First-principles data

[r²SCAN] Cd5S3Te2 (No. 119), uniaxially strained by -1.5% along [001]: theoretical E_g (direct) = 0.988 eV
[DD-RSH-CAM+SOC] Ba3SrC8 (No. 5): theoretical E_g (direct) = 4.879 eV